First-principles data

1. HfZr2Ni3Al3 (space group Amm2), +1.5% biaxial strain in the (001) plane: PBE maximum distance from Hf to its first-shell neighbors 3.030 angstrom, lattice strain Δd/d<sub>0</sub> of the (001) planes -1.406 %
2. ordered Ga<sub>0.5</sub>Al<sub>0.5</sub>As<sub>0.5</sub>Sb<sub>0.5</sub> (space group No. 156), under biaxial strain of -1.5% in the (0001) plane: PET-MAD-S 1.6 (machine-learned potential) lowest optical-branch frequency at the BZ center (negative for an imaginary mode) 57.73 cm-1
3. 10H-carborundum (space group No. 156), -1% strain applied along the [1-100] axis: PBE harmonic mean of the directional hole effective masses 0.684 m_e, strain energy E<sub>s</sub> 1.542 meV/atom, stress along the uniaxial loading direction (positive for tension) -4.654 GPa [lab value: unstrained SiC (α, hexagonal, P63mc): hole mass 1 m_e]
4. AgBiO<sub>2</sub> (space group No. 99): PBE+D3(BJ) lattice parameter a 4.067 angstrom, c-axis length 3.674 angstrom, ρ 9.533 g/cm³, nearest-neighbor distance averaged over all atoms 2.287 angstrom